DFT results

crystal & space group & system & functional & remark & surface energy [J/m2] \\
\hline
In2B2PAs3 & Cm & (010) surface, 5.6 Å film & PET-OMat-S (machine-learned potential) & - & 0.2 \\
orthorhombic Fe$_{5}$As (010) & Cmmm & thickness t = 5.9 Å & HSE12s & doubtful: it includes the strain energy of another functional's geometry & 2.2 \\
tetragonal RhNi$_{2}$Al$_{3}$ (101) & P4/mmm & thickness t = 13.8 Å & MACE-MPA-0 (machine-learned potential) & - & 2.2 \\
trigonal Mo$_{2}$Zn (10$\bar{1}$0) & P$\bar{3}$m1 & thickness t = 7.7 Å & PET-MAD-S 1.6 (machine-learned potential) & - & 3.1 \\
rhombohedral SrPdNiZn (11$\bar{2}$0) & R3m & thickness t = 6.4 Å & LDA & doubtful: it includes the strain energy of another functional's geometry & 1.5 \\
Sc6Ru5Sn & Immm & (001) surface, 6.8 Å film & HSE06 & doubtful: it includes the strain energy of another functional's geometry & 2.4 \\
La2SnSe5 & Pbam & (100) surface, 12.1 Å film & r2SCAN+SOC & doubtful: it includes the strain energy of another functional's geometry & 0.4 \\
cubic ScZrRuCo (110) & F$\bar{4}$3m & thickness t = 4.5 Å & PET-OMat-S (machine-learned potential) & - & 1.6 \\
Hf2Nb2CN2 & Imm2 & (100) surface, 8.8 Å film & r²SCAN & - & 1.8 \\
orthorhombic ScTiNi (001) & Pnma & thickness t = 14.7 Å & HSE06 & doubtful: it includes the strain energy of another functional's geometry & 2.0 \\
RuCoCu2Al6 & P3m1 & (11-20) surface, 8.2 Å film & HSE06 & doubtful: it includes the strain energy of another functional's geometry & 1.7 \\
hexagonal MgPbSSe (11$\bar{2}$0) & P$\bar{6}$m2 & thickness t = 10.0 Å & HSE06 & - & 0.4 \\
rhombohedral BaPb$_{3}$ (0001) & R$\bar{3}$m & thickness t = 22.6 Å & LDA & doubtful: it includes the strain energy of another functional's geometry & 0.5 \\
monoclinic NbPtGe (010) & P2$_{1}$/m & thickness t = 7.8 Å & r2SCAN+SOC & doubtful: it includes the strain energy of another functional's geometry & 1.9 \\
monoclinic ordered Cs$_{0.2}$K$_{0.8}$H (100) & C2/m & thickness t = 11.7 Å & HSE06 & - & 0.3 \\
orthorhombic V$_{2}$TiO$_{5}$ (001) & Cmcm & thickness t = 14.6 Å & HSE06 & - & 1.2 \\
Mg5Zr4 & I4/mmm & (100) surface, 9.8 Å film & HSE06 & doubtful: it includes the strain energy of another functional's geometry & 1.1 \\
triclinic AuGaTe$_{3}$ (001) & P$\bar{1}$ & thickness t = 12.5 Å & r²SCAN & doubtful: it includes the strain energy of another functional's geometry & 0.3 \\
KLuO2 & P63/mmc & (11-20) surface, 5.0 Å film & HSE06 & - & 1.2 \\
Li3SbNi2O6 & C2/m & (010) surface, 8.9 Å film & SevenNet-0 (machine-learned potential) & - & 1.0 \\
orthorhombic UPt (001) & Cmcm & thickness t = 9.9 Å & PBEsol & - & 1.7 \\
rhombohedral Y$_{2}$Pt$_{6}$P (0001) & R$\bar{3}$m & thickness t = 5.7 Å & N12 & doubtful: it includes the strain energy of another functional's geometry & 1.1 \\
BaY2Ag3 & P4/mmm & (110) surface, 5.2 Å film & PET-OMat-S (machine-learned potential) & - & 0.6 \\
tetragonal Ga$_{2}$SiSe (110) & I$\bar{4}$2d & thickness t = 10.0 Å & optPBE-vdW & doubtful: it includes the strain energy of another functional's geometry & 0.7 \\
YScTe & P4/nmm & (100) surface, 12.6 Å film & r²SCAN & - & 0.9 \\
orthorhombic PdNiGeSi (010) & Pmc2$_{1}$ & thickness t = 11.8 Å & r²SCAN & - & 1.7 \\
monoclinic MnFe$_{3}$Ni$_{2}$ (001) & C2/m & thickness t = 15.6 Å & MEAM (force field) & - & 2.1 \\
cubic CuAuSn (110) & F$\bar{4}$3m & thickness t = 10.7 Å & HSE06 & doubtful: it includes the strain energy of another functional's geometry & 0.8 \\
tetragonal Mg$_{6}$AuGa (100) & I4/mmm & thickness t = 4.9 Å & HSE06 & doubtful: it includes the strain energy of another functional's geometry & 0.6 \\
rhombohedral ordered K$_{0.5}$Na$_{0.5}$HgBr$_{3}$ (11$\bar{2}$0) & R$\bar{3}$ & thickness t = 10.7 Å & PET-MAD-S 1.6 (machine-learned potential) & doubtful: the cells may differ in a second way, such as a distortion that only some of them made, so their differences needn't come from the stated change & 0.1 \\
orthorhombic Ag$_{5}$Se$_{2}$S (100) & Imm2 & thickness t = 4.4 Å & LDA & doubtful: it includes the strain energy of another functional's geometry & 0.3 \\
orthorhombic Au$_{2}$Ag (100) & Cmcm & thickness t = 6.1 Å & WC & doubtful: it includes the strain energy of another functional's geometry & 1.3 \\